the aqueous cleavage of the Zn-S bond of Zn(OH)(H2O)2-SH (a cluster model of ZnS) by HCl, 3 further explicit waters, etchant at 1 mol/L, its parts already together, a path on which the metal first binds the new group | r2SCAN-D4/SMD//B3LYP-D4 (remark: this method missed its lab check; the metal has fewer neighbors than in many solids, so may react far more easily than its film; the metal may hold too few waters; ωB97M-V's barriers on metals are below measured ones) | Gibbs energy of activation at 25 °C taken as the largest increase from the reactants or any preceding minimum 63.4 kJ/mol | log10 of the Eyring rate constant per bond (s⁻¹) at 25 °C and 1 M preassociated etchant 1.7
cleavage of the Ge–Ge bond in the Ge cluster model GeH(OH)₂-GeH₃ by aqueous NH₂O⁻, 3 further explicit waters, etchant at 1 mol/L, associative path | ωB97M-V/C-PCM//B3LYP-D4 (remark: this method missed its lab check; ωB97M-V's barriers for Ge and SiGe are far above those from measured etch rates) | Gibbs energy of activation at 25 °C taken as the largest increase from the reactants or any preceding minimum 61.9 kJ/mol | log10 of the per-bond transition state theory rate in s⁻¹ at 25 °C in 1 M etchant 2.0
the aqueous cleavage of the Si-Si bond of SiH2F-SiH3 (a cluster model of silicon) by F⁻ with NH4⁺, 3 further explicit waters, etchant at 1 mol/L, its parts already together, an alternative to the lowest path found, associative path | ωB97M-V/SMD//B3LYP-D4 (remark: this method missed its lab check; rough, as a constrained structure stands in for a saddle) | Gibbs energy of activation at 25 °C taken as the largest increase from the reactants or any preceding minimum 65.1 kJ/mol
Ge–O bond cleavage in Ge(OH)₃-OGe(OH)₃ (a cluster model of GeO₂) by OH⁻ in aqueous solution, 1 further explicit water, etchant at 1 mol/L, associative path | ωB97M-V/SMD//B3LYP-D4 (remark: this method missed its lab check; with so few waters the barrier may be far off) | Gibbs energy of activation at 25 °C taken as the largest increase from the reactants or any preceding minimum 37.1 kJ/mol | log10 of the per-bond transition state theory rate in s⁻¹ at 25 °C in 1 M etchant 6.3
the aqueous cleavage of the Si-O bond of Si(OSiH3)(OH)2-OSiH3 (a cluster model of SiO2) by H2O2 (keeping its O-O bond), 3 further explicit waters, etchant at 1 mol/L, an alternative to the lowest path found, associative path | ωB97M-V/SMD//B3LYP-D4 (remark: this method missed its lab check) | Gibbs energy of activation at 25 °C taken as the largest increase from the reactants or any preceding minimum 85.3 kJ/mol
aqueous ClO⁻ oxidation of the corner SiF-Si bond on an H-terminated Si10 cage representing Si(111), 3 further explicit waters, etchant at 1 mol/L, multistep oxidation | PBE0-D3(BJ)/SMD//B3LYP-D4 (remark: this method missed its lab check; the vibrations don't confirm a saddle; only the oxidant's O transfer was searched, and its Cl transfer may be much faster) | Gibbs energy of activation at 25 °C taken as the largest increase from the reactants or any preceding minimum 45.7 kJ/mol | log10 of the per-bond transition state theory rate in s⁻¹ at 25 °C in 1 M etchant 4.8
aq. H₂O₂ oxidation of In(OH)₂(H₂O)-AsH₂ (In-As bond, InAs cluster model), 2 further explicit waters, etchant at 1 mol/L, multistep oxidation | ωB97M-V/C-PCM//B3LYP-D4 (remark: this method missed its lab check; probably too high, as this functional overestimates saddles with a long O-O bond; the metal has fewer neighbors than in many solids, so may react far more easily than its film; the metal may hold too few waters; ωB97M-V's barriers on metals are below measured ones) | Gibbs energy of activation at 25 °C taken as the largest increase from the reactants or any preceding minimum 121.8 kJ/mol | log10 of the per-bond transition state theory rate in s⁻¹ at 25 °C in 1 M etchant -8.6
the aqueous cleavage of the Ge-Ge bond of Ge(GeH3)3-GeH3 (a cluster model of germanium) by NH2O⁻, 3 further explicit waters, etchant at 1 mol/L, direct path with no adduct | PBE0-D3(BJ)/SMD//B3LYP-D4 (remark: this method missed its lab check; ωB97M-V's barriers for Ge and SiGe are far above those from measured etch rates) | Gibbs energy of activation at 25 °C taken as the largest increase from the reactants or any preceding minimum 134.3 kJ/mol | log10 of the per-bond transition state theory rate in s⁻¹ at 25 °C in 1 M etchant -10.7
rupture of the B–O bond of B(OH)F-OSi(OH)₃ (a molecular model of borosilicate glass) by the H₂PO₄⁻ anion in water, 3 further explicit waters, etchant at 1 mol/L, an alternative to the lowest path found, associative path | r2SCAN-D4/SMD//B3LYP-D4 (remark: this method missed its lab check; rough, as a constrained structure stands in for a saddle) | Gibbs energy of activation at 25 °C taken as the largest increase from the reactants or any preceding minimum 40.5 kJ/mol
the aqueous cleavage of the Si-As bond of SiH2(OH)-AsH2 (a cluster model of arsenic-doped silicon) by F⁻ with NH4⁺, 3 further explicit waters, etchant at 1 mol/L, its parts already together, associative path | ωB97M-V/SMD//B3LYP-D4 (remark: this method missed its lab check) | Gibbs energy of activation at 25 °C taken as the largest increase from the reactants or any preceding minimum 37.7 kJ/mol | log10 of the Eyring rate constant per bond (s⁻¹) at 25 °C and 1 M preassociated etchant 6.2
the aqueous oxidation of the Si-Si bond of SiF2-Si on an edge of a ten-atom cage cut from silicon and capped with H, as on a (100) face (a cluster model of silicon) by ClO⁻, 3 further explicit waters, etchant at 1 mol/L, one-step oxidation | ωB97M-V/SMD//B3LYP-D4 (remark: this method missed its lab check; rough, as its top isn't a saddle; only the oxidant's O transfer was searched, and its Cl transfer may be much faster) | Gibbs energy of activation at 25 °C taken as the largest increase from the reactants or any preceding minimum 32.7 kJ/mol | log10 of the per-bond transition state theory rate in s⁻¹ at 25 °C in 1 M etchant 7.1
the aqueous cleavage of the Ge-S bond of Ge(OH)3-SGeH3 (a cluster model of sulfur-passivated germanium) by HF, 3 further explicit waters, etchant at 1 mol/L, associative path | ωB97M-V/SMD//B3LYP-D4 (remark: this method missed its lab check) | Gibbs energy of activation at 25 °C taken as the largest increase from the reactants or any preceding minimum 70.2 kJ/mol | log10 of the per-bond transition state theory rate in s⁻¹ at 25 °C in 1 M etchant 0.5 | Eyring log(k_2/M⁻¹ s⁻¹) per bond at 25 °C and infinite dilution 0.5
Si(NHSiH₃)₂(NH₂)-NHSiH₃ + 2 HF reaction in water (Si–N cleavage, silicon nitride cluster model), 3 further explicit waters, etchant at 1 mol/L, its parts already together, associative path | PBE0-D3(BJ)/SMD//B3LYP-D4 (remark: this method missed its lab check; ωB97M-V's Si-N barriers are far below those from measured etch rates) | Gibbs energy of activation at 25 °C taken as the largest increase from the reactants or any preceding minimum 42.8 kJ/mol | log10 of the Eyring rate constant per bond (s⁻¹) at 25 °C and 1 M preassociated etchant 5.3